[RPBE] F diffusion along the coincidence interface of Ru(0001) with Si-terminated 3C-SiC(111), matched at 4:3 surface cells, rotated by 30°, SiC strained by 1.4% and 1.4% (remark: the same calculation in r2SCAN missed its lab check; an idealized interface; not relaxed in its magnetic state): energy of the F–vacancy complex on Ru sites above the most stable F configuration there = 0.58 eV